DFT results

## Cd2Si2SbAs3 (P2221)
r2SCAN+rVV10 results
mean atomic volume: 25.1 Å^3/atom

## scandium nickel aluminum germanide (Sc2NiAl4Ge2) (I4/mmm)
r2SCAN meta-GGA results
D_calc: 4.40 g cm⁻³
energy relative to competing phases: -2 meV/atom
cohesive energy of the solid: 4.49 eV per atom
total DOS at the Fermi energy: 0.31 per eV per atom

## PrO4N (P-62c)
HSE06 hybrid DFT results
remark: 4f levels left out
calculated E_g^dir: 3.26 eV

## Ta2InBa4TlO12 (I41/a)
r2SCAN meta-GGA results
calculated bandgap energy: 3.24 eV

## yttrium ruthenium silicide (Y2Ru3Si3) (P4/nmm)
r2SCAN meta-GGA results
D_calc: 6.70 g cm⁻³
energy relative to competing phases: 1 meV/atom
cohesive energy of the solid: 6.08 eV per atom
total DOS at the Fermi energy: 0.46 per eV per atom

## Ni2CuGa intermetallic (P-3m1), (0001) surface, slab: large
r2SCAN meta-GGA results
r2SCAN-calculated hydrogen adsorption energy ΔE_H: -0.58 eV

## MgSi4C4O (P-3m1)
r2SCAN+rVV10 results
mean atomic volume: 10.2 Å^3/atom

## Fe2NiSi3 (P212121), no spin
r2SCAN meta-GGA results
formation enthalpy: -0.35 eV per atom